Simulation summary

Compound & System & Method & Remark & Result \\
\hline
Ne–Si pair (neutral atoms, isolated) & lowest-lying state found, measured from the free-atom dissociation limit & scalar-relativistic LDA & not checked against measurements & interatomic potential at 2.4 Å -0.055 eV; interatomic potential at 2.6 Å -0.080 eV; interatomic potential at 2.8 Å -0.075 eV \\
Ge–Cd pair (neutral atoms, isolated) & lowest-lying state found, measured from the free-atom dissociation limit & scalar-relativistic LDA & not checked against measurements; the basis may hold a barely bound electron too tightly & interatomic potential at 0.35 Å 6310.1 eV \\
an isolated pair of neutral Si and Pd atoms & lowest electronic state found, relative to the separate atoms & scalar-relativistic MP2 & not checked against measurements; less sure, as one determinant describes the pair poorly & interatomic potential at 0.8 Å 261.9 eV \\
an isolated pair of neutral Ni and Se atoms & lowest electronic state found, relative to the separate atoms & scalar-relativistic ωB97M-V & not checked against measurements & interatomic potential at 2 Å -2.615 eV \\
Ar–Y pair (neutral atoms, isolated) & lowest-lying state found, measured from the free-atom dissociation limit & scalar-relativistic PBE0 & not checked against measurements & interatomic potential at 2 Å 3.745 eV; interatomic potential at 2.2 Å 1.836 eV; interatomic potential at 2.4 Å 0.927 eV; interatomic potential at 2.6 Å 0.506 eV; interatomic potential at 2.8 Å 0.304 eV; interatomic potential at 3 Å 0.194 eV \\
Rh–Re pair (neutral atoms, isolated) & lowest-lying state found, measured from the free-atom dissociation limit & scalar-relativistic r²SCAN & not checked against measurements; lacks spin-orbit coupling, which matters here & interatomic potential at 1.1 Å 139.9 eV; interatomic potential at 1.2 Å 83.65 eV; interatomic potential at 1.3 Å 49.00 eV; interatomic potential at 1.4 Å 27.75 eV; interatomic potential at 1.5 Å 14.84 eV; interatomic potential at 1.6 Å 7.120 eV \\
Mn–Xe pair (neutral atoms, isolated) & lowest-lying state found, measured from the free-atom dissociation limit & scalar-relativistic LDA & not checked against measurements & interatomic potential at 0.3 Å 8393.5 eV; interatomic potential at 0.35 Å 5673.6 eV; interatomic potential at 0.4 Å 3984.3 eV; interatomic potential at 0.45 Å 2868.4 eV; interatomic potential at 0.5 Å 2065.7 eV; interatomic potential at 0.6 Å 1112.7 eV \\
He–Te pair (neutral atoms, isolated) & lowest-lying state found, measured from the free-atom dissociation limit & scalar-relativistic r²SCAN & not checked against measurements & interatomic potential at 0.1 Å 6964.6 eV; interatomic potential at 0.125 Å 4812.9 eV; interatomic potential at 0.15 Å 3515.1 eV; interatomic potential at 0.2 Å 2099.5 eV; interatomic potential at 0.25 Å 1355.1 eV; interatomic potential at 0.3 Å 906.0 eV \\